## BiLiSr (No. 109)
HISS results
calculated minimum direct band gap: 1.199 eV
hole conductivity effective mass (directional harmonic mean): 0.575 m₀

## NNb2 (No. 166), at 8 GPa
SCAN+rVV10 results
volume per atom: 13.1 A^3/atom

## AsBr2Cl4NaRb2 (No. 139)
MS-B86bl results
effective mass of electrons: 0.60 m₀

## NaRhS2 (No. 164)
PET-OMat-S (machine-learned potential) results
frequency of the lowest Γ-point optical mode (negative values denote imaginary frequencies): 116.8 cm^-1
lattice thermal conductivity (κxx + κyy + κzz)/3 at 300 K: 11.37 W m-1 K-1
κL (⊥ c, 300 K): 15.65 W m-1 K-1
c-axis lattice thermal conductivity at 300 K: 2.814 W m-1 K-1
isotropic average of the lattice thermal conductivity tensor at 300 K in the absence of isotopic disorder: 11.41 W m-1 K-1

## Pt5Zn3 (R-3m)
optB88-vdW results
DOS near EF (about ±0.2 eV): 0.458 states/eV per atom

## SSbTi2 (No. 160)
HSE12s+SOC results
calculated VBM–CBM gap: 0.00 eV

## Al4N2AsSb (Pmm2)
HSE06 results
calculated VBM–CBM gap: 0.00 eV

## Hf2O8SiTi (No. 119), at 9 GPa
PET-OMat-S+D3(BJ) (machine-learned potential) results
lattice thermal conductivity (κxx + κyy + κzz)/3 at 300 K: 4.734 W m-1 K-1
κL (⊥ c, 300 K): 4.506 W m-1 K-1
c-axis lattice thermal conductivity at 300 K: 5.189 W m-1 K-1
isotropic average of the lattice thermal conductivity tensor at 300 K in the absence of isotopic disorder: 4.745 W m-1 K-1